DFT results

Within HSE06 on r²SCAN+rVV10 geometries, t-Hf0.5Zr0.5O2:Ba (P42/nmc) with 6.25% Ba on the cation sublattice and 3.12% charge-compensating V_O on the O sublattice (in-plane lattice fixed to the polar phase's (111) plane at -2% biaxial strain, most stable orientation of this phase, one Hf15Zr15Ba2O62 special quasirandom structure) (remark: not checked against measurements; the tetragonal cell is distorted, and is tetragonal only on average) is found to have a computed band gap (counting any defect levels) of 5.39 eV.

wurtzite Al0.67Sc0.33N with Ga on 50% of the cation sites (stress-free, one quasi-random Ga24Sc16Al8N48 cell, uniform polarization reversal through the layered hexagonal structure) was studied in HSE06 on r²SCAN+rVV10 geometries, where its computed band gap (at the transition state) equals 3.04 eV.

polar orthorhombic (Pca21) HfO2 ((101) film at -1% biaxial strain) was studied in HSE06 on r²SCAN+rVV10 geometries (remark: not checked against measurements), where its computed band gap equals 6.15 eV.

Within HSE06 on r²SCAN+rVV10 geometries, AlN in the flat-layer P6_3/mmc-type hexagonal structure (planarity imposed), 41.7% of cation sites occupied by Sc (in-plane cell vectors of the wurtzite phase's (0001) plane scaled by -2% biaxial strain, one special quasi-random Al28Sc20N48 cell) (remark: this method missed its lab check) is found to have a computed band gap (counting any defect levels) of 2.31 eV.